DFT results

Zr2GaC (#166) by DFT (PBEsol) -> volume 16 Å³/atom
LaAlSeS (#6), -0.8% biaxial strain in the (001) plane by DFT (PBEsol) -> volume 23 Å³/atom